Computed values

Task: estimate the transition-state theory on rev-vdW-DF2//r2SCAN+rVV10 (no better than guessing on published processes) result for the initial uptake of bis(ethylcyclopentadienyl)ruthenium after the inhibitor aniline (100 Pa; a layer with a one-molecule gap in each cell wherever it stays) on pristine Ru(0001) compared to β-Si3N4(0001) bearing OH (6.0 nm⁻²) and NH (6.0 nm⁻²) (precursor at 10 Pa) (remark: this method missed its lab check on sticking probabilities; first steps on ideal surfaces, not a film's selectivity; the slab has a lower form; this approach missed its lab check on selectivity; uptake on Ru(0001) may be too high).
Answer: decades of uptake selectivity, Ru(0001) over hydroxylated Si3N4, at 150 °C 22.0, decades of uptake selectivity, Ru(0001) over hydroxylated Si3N4, at 250 °C 17.6 and decades of uptake selectivity, Ru(0001) over hydroxylated Si3N4, at 350 °C 14.6